diamond cubic Si [Fd-3m], Au on Si's site next to interstitial Fe, charge 0, spin 3/2, about Cs symmetry, nucleus: Si with 4 Si at 2.34 to 2.41 Å and 1 Fe at 2.40 Å, 2.4 Å from the atom with the most spin, mean of 2 alike
functional: HSE06
remark: the isotropic part lacks core polarization
Si-29 contact hyperfine constant: 3.13 MHz
silicon-29 dipolar hyperfine coupling constant (A∥ − A_iso)/2: 1.76 MHz

4H-SiC, Fᵢ–B_Si complex, 4H polytype, charge -1, spin 1/2, on the quasi-cubic site of Si, about C1 symmetry, nucleus: Si with 4 C at 1.83 to 1.91 Å, 1.83 Å from the atom with the most spin
functional: HSE06
remark: this charge is never the stable one; the isotropic part lacks core polarization
Si-29 contact hyperfine constant: -24.9 MHz
silicon-29 dipolar hyperfine coupling constant (A∥ − A_iso)/2: -0.92 MHz